transition-state theory on rev-vdW-DF2//r²SCAN+rVV10 gives the reaction O-H* + Hf(NMe2)4 → O-Hf(NMe2)3* + HNMe2 (Hf(NMe2)4 = tetrakis(dimethylamido)hafnium) at a full inhibitor layer of 1,2,4-triazole (bound by triazole + OH* → C2H2N3* + H2O; 3.4 per nm²) on OH-terminated amorphous SiO$_2$ (4.1 OH nm⁻²) (A = 1.45 nm², P = 10 Pa) (remark: not checked against measurements; a higher saddle may lie on the way; an unconfirmed saddle; one patch of a glass that a learned potential made; the slab has a lower form; with estimated vibrations) a log10 of the forward rate constant from the adsorbed state (s⁻¹) at 250 °C of 2.8.